- Ag6Ga5 intermetallic (space group C2/m, #12): r²SCAN real part ε1 of the complex permittivity for 633 nm light -26, optical dielectric constant (imaginary part, 633 nm) 19
- cerium nickel silicide CeNiSi (space group I4_1md, #109): r²SCAN real part ε1 of the complex permittivity for 633 nm light -4.0, optical dielectric constant (imaginary part, 633 nm) 23
- vanadium molybdenum boride V2MoB4 (space group Immm, #71): r²SCAN real part ε1 of the complex permittivity for 633 nm light -1.5, optical dielectric constant (imaginary part, 633 nm) 19
- VMnAl2 intermetallic (space group F-43m, #216): r²SCAN real part ε1 of the complex permittivity for 633 nm light -0.50, optical dielectric constant (imaginary part, 633 nm) 21
- MnRhPt2 intermetallic (space group P4/mmm, #123): r²SCAN real part ε1 of the complex permittivity for 633 nm light -7.7, optical dielectric constant (imaginary part, 633 nm) 25
- Ti6V7 intermetallic (space group R-3m, #166): r²SCAN real part ε1 of the complex permittivity for 633 nm light -1.8, optical dielectric constant (imaginary part, 633 nm) 35
- Hf4CO (space group I41md): r²SCAN real part ε1 of the complex permittivity for 633 nm light 2.8, optical dielectric constant (imaginary part, 633 nm) 14
- AuIn3Ga3Ge2 (space group P-62m): r²SCAN real part ε1 of the complex permittivity for 633 nm light -34, optical dielectric constant (imaginary part, 633 nm) 34
- HfZr2Ni2 intermetallic (space group P4/mbm, #127): r²SCAN real part ε1 of the complex permittivity for 633 nm light -6.3, optical dielectric constant (imaginary part, 633 nm) 19
- molybdenum manganese gallium carbide MoMnGaC (space group P6_3mc, #186): r²SCAN real part ε1 of the complex permittivity for 633 nm light 7.9, optical dielectric constant (imaginary part, 633 nm) 23
- Sr2MgGa3Al4 (space group P-4m2): r²SCAN real part ε1 of the complex permittivity for 633 nm light 6.6, optical dielectric constant (imaginary part, 633 nm) 32
- MgZrRuIr (space group F-43m): r²SCAN real part ε1 of the complex permittivity for 633 nm light -5.9, optical dielectric constant (imaginary part, 633 nm) 16
- Ca4AuZn3 intermetallic (space group Pmm2, #25): r²SCAN real part ε1 of the complex permittivity for 633 nm light -11, optical dielectric constant (imaginary part, 633 nm) 7.3
- barium palladium antimonide Ba3Pd2Sb4 (space group C2/m, #12): r2SCAN+rVV10 real part ε1 of the complex permittivity for 633 nm light 5.1, optical dielectric constant (imaginary part, 633 nm) 14
- tantalum copper germanide TaCuGe (space group Pnma, #62): r²SCAN real part ε1 of the complex permittivity for 633 nm light 6.0, optical dielectric constant (imaginary part, 633 nm) 19
- titanium ruthenium silicide TiRu6Si5 (space group Cmmm, #65): r²SCAN real part ε1 of the complex permittivity for 633 nm light 15, optical dielectric constant (imaginary part, 633 nm) 13
- Fe2CoPtN (space group P4/mmm): r²SCAN real part ε1 of the complex permittivity for 633 nm light 2.1, optical dielectric constant (imaginary part, 633 nm) 23
- lanthanum nickel palladium germanide La3Ni2Pd2Ge4 (space group Immm, #71): r²SCAN real part ε1 of the complex permittivity for 633 nm light 1.4, optical dielectric constant (imaginary part, 633 nm) 9.7
- bismuth tantalum sulfide Bi2Ta3S6 (space group P6_3/mcm, #193): r²SCAN real part ε1 of the complex permittivity for 633 nm light 7.4, optical dielectric constant (imaginary part, 633 nm) 9.9
- LaPt2GeSb (space group P2_1/m, #11): r²SCAN real part ε1 of the complex permittivity for 633 nm light 2.3, optical dielectric constant (imaginary part, 633 nm) 14
- La2GaGe (space group Amm2): r²SCAN real part ε1 of the complex permittivity for 633 nm light 7.8, optical dielectric constant (imaginary part, 633 nm) 18
- V4SiC2S (space group P-6m2, #187): r²SCAN real part ε1 of the complex permittivity for 633 nm light -4.3, optical dielectric constant (imaginary part, 633 nm) 19
- Ca2AuSn intermetallic (space group Fm-3m, #225): r²SCAN real part ε1 of the complex permittivity for 633 nm light -6.5, optical dielectric constant (imaginary part, 633 nm) 14
- ZrCu4ZnAl2 (space group R-3m): r²SCAN real part ε1 of the complex permittivity for 633 nm light -3.2, optical dielectric constant (imaginary part, 633 nm) 17